Calculated properties

According to r2SCAN+rVV10, the reaction Br* + H* → HBr(g) (recombinative desorption) at two neighbouring top atoms (Si-Br and Ge-H) on otherwise H-terminated Si(111) (1.15 nm² surface cell) (remark: a state with two lone dangling bonds may have a lower, spin-polarized form) has a zero-point correction to ΔE_rxn, to the separated products of -0.07 eV.

According to r2SCAN+rVV10, the etch step (*Si)2(*SiCl)Si• + CCl4(g) → (*Si)2(*SiCl)SiCl + CCl3(g) (the dangling bond taking Cl from CCl4) on Si(100)-(2×1), with one Cl on each dimer atom (1.18 nm² cell) has a zero-point vibrational energy (ZPVE) correction to the reaction energy, with reactants and products at infinite separation of -0.01 eV.

At the r2SCAN+rVV10 level, the reaction Ge2H6(g) → GeH3* + GeH3* (dissociative adsorption) at two bonded surface atoms (bare Ge and bare Ge) on otherwise H-terminated Ge(110) (1.36 nm² surface cell) (remark: other bonds change too; the product isn't quite the equation's) shows a ZPE contribution to the overall reaction energy, from the separated reactants to the product of -0.03 eV.

According to r2SCAN+rVV10, the reaction O-H* + Mo(NMe2)4 → O-Mo(NMe2)3* + HNMe2 (first ligand exchange) on α-cristobalite SiO2(101) with 4.9 single Si-OH groups per nm² (1.63 nm² surface cell) (remark: a structure isn't fully relaxed) has a ZPE contribution to the overall reaction energy, with reactants and products both at infinite separation of 0.01 eV.